Computed values

compound	symmetry	system	method	remark	net spin moment of the cell [μB]	largest spin moment on one atom [μB]
sodium scandium chromium selenide Na₂ScCrSe₄	P2/m, no. 10	neutral V_Na center (site 2 of 2), 32-atom cell	DFT (PBEsol)	doubtful: the moment doesn't fit the electron count, so bands are partly filled on this k-mesh	11.3	2.864
SrAlSiN3	P21	neutral Si vacancy, 48-atom cell	r2SCAN meta-GGA	-	4	0.673
As1 S2 Sb2	C2/m, no. 12	Ni_Sb center (3-fold site), 1 in 12	r2SCAN meta-GGA	-	1	0.636
langasite-type Ba₃Fe₃Si₂TaO₁₄	-	neutral V_Ba center, 46-atom cell	BEEF-vdW	not the ground state	28	3.901